Computed values

tetragonal LaSbTe(100) slab [P4/nmm], 6.5 Å thick film by PBE+D3(BJ) (remark: doubtful: it includes the strain energy of another functional's geometry) -> surface energy γ 1.17 J m-2
Al3N2As [Imm2], (100) surface, 8.2 Å film by PBE -> surface energy γ 0.88 J m-2
monoclinic Co3Al8(100) slab [C2/m], 4.0 Å thick film by PET-OMat-S (machine-learned potential) -> surface energy γ 1.42 J m-2
CoFe [Cmmm], (010) surface, 16.0 Å film by EAM (force field) -> surface energy γ 1.77 J m-2
trigonal ordered Mg0.25Zn0.75S0.5Se0.5(11-20) slab [P3m1], 4.0 Å thick film by PW91 (remark: doubtful: it includes the strain energy of another functional's geometry) -> surface energy γ 0.34 J m-2
orthorhombic Cd2ZnTe3(010) slab [Imm2], 13.5 Å thick film by PBEsol -> surface energy γ 0.28 J m-2
hexagonal Sc3Cd(0001) slab [P6_3/mmc], 7.8 Å thick film by PBEsol (remark: doubtful: it includes the strain energy of another functional's geometry) -> surface energy γ 1.32 J m-2
trigonal NbVC(11-20) slab [P3m1], 7.5 Å thick film by LDA (remark: doubtful: it includes the strain energy of another functional's geometry) -> surface energy γ 3.43 J m-2
trigonal AuCuSb2(10-10) slab [P-3m1], 7.4 Å thick film by PBEsol -> surface energy γ 0.47 J m-2
orthorhombic CoAuSi2(100) slab [Pmn2_1], 10.5 Å thick film by PBE -> surface energy γ 1.30 J m-2
tetragonal NbGe2(001) slab [I4/mmm], 12.7 Å thick film by PBE (remark: doubtful: it includes the strain energy of another functional's geometry) -> surface energy γ 1.17 J m-2
orthorhombic Li2GeO3(110) slab [Cmc2_1], 4.8 Å thick film by SevenNet-l3i5 (machine-learned potential) -> surface energy γ 0.87 J m-2